Computed values

DFT-LDA predicts that SnPdBa [P63/mmc] has a formation enthalpy of -0.65 eV atom⁻¹.

DFT (r2SCAN) gives SrPtNi [Imma] a lattice constant a of 5.287 Å, a unit cell dimension b of 5.539 Å, a lattice parameter c of 7.482 Å, a calculated density of 10.35 g/cm^3, an average nearest-neighbor distance ⟨dNN⟩ of 2.802 Å and a Sr–neighbour distance averaged over the 16 closest atoms of 3.185 Å.